| crystal | method | remark | result |
|---|---|---|---|
| isolated Cu adatom on a pseudomorphic Ta monolayer on Mo(110) | r²SCAN+rVV10 | not checked against measurements; the added element's arrangement is assumed | adatom migration barrier for hopping in the most favorable direction 0.287 eV |
| individual Cu atom on an uncovered GaAs(110) substrate | r²SCAN+rVV10 | this method missed its lab check on barriers; the adatom is metastable, as it's lower once it enters or rearranges the surface | adatom migration barrier for hopping in the most favorable direction 0.125 eV; hopping diffusion barrier E_hop along the next-easiest direction after the easiest 0.921 eV |